First-principles data

According to r²SCAN molecular dynamics, the recoil ejection of Cu from the surface of (100) surface of copper, initially bare, with 3.9 chlorine atoms added per square nanometer (kick along the outward normal to the Cu atom, which has 8 Cu-Cu and 1 Cu-Cl bonds to the surface and lies 1.69 Å below the highest atom, 1.01 nm² cell at 0 K) (remark: this method missed its lab check on differences between elements' cohesive energies; it probably has to squeeze past another atom; from the kinematics of one elastic head-on hit from behind, so not a sputtering threshold) has a minimum He ion energy needed to transfer the threshold recoil energy of 23.7 eV, a minimum Ne ion energy needed to transfer the threshold recoil energy of 7.21 eV, a minimum Ar ion energy needed to transfer the threshold recoil energy of 5.57 eV, a minimum Kr ion energy needed to transfer the threshold recoil energy of 5.38 eV, a minimum Xe ion energy needed to transfer the threshold recoil energy of 6.00 eV and a minimum electron kinetic energy needed to reach the recoil threshold of 135 keV.